LaLuP₂ [R3̄m, No. 166] was studied in DFT (r2SCAN), where its D(E) averaged from about 0.4 eV below to about 0.4 eV above E_F equals 0.092 states/eV per atom. PbSi9C2 [P3m1] was studied in DFT (LDA), where its D(E) averaged from about 0.4 eV below to about 0.4 eV above E_F equals 0.182 states/eV per atom. Ag2SnGeSi2P6 [P1] (P1 order with 71% unlike pairs) was studied in DFT (r2SCAN), where its D(E) averaged from about 0.4 eV below to about 0.4 eV above E_F equals 0.091 states/eV per atom. Y₅S₆ [C2/m, No. 12] was studied in AM05, where its D(E) averaged from about 0.4 eV below to about 0.4 eV above E_F equals 0.355 states/eV per atom. Within rSCAN, W₃ReO₁₂ [Cm, No. 8] is found to have a D(E) averaged from about 0.4 eV below to about 0.4 eV above E_F of 0.121 states/eV per atom. Ni5Cu7 [P3m1] (-2.4% biaxial strain in the (0001) plane) was studied in vdW-DF2, where its D(E) averaged from about 0.4 eV below to about 0.4 eV above E_F equals 0.927 states/eV per atom, its spin polarization near E_F equals -21.46 % and its largest local spin magnetic moment μ_spin equals 0.330 μ_B. MoAl5 [R-3c] was studied in DFT-PBEsol, where its D(E) averaged from about 0.4 eV below to about 0.4 eV above E_F equals 0.274 states/eV per atom and its structural energy difference relative to the P321 form equals 2.37 meV/atom. La₄Bi₃Te [Cmmm, No. 65] was studied in hybrid DFT (HSE06), where its D(E) averaged from about 0.4 eV below to about 0.4 eV above E_F equals 0.271 states/eV per atom.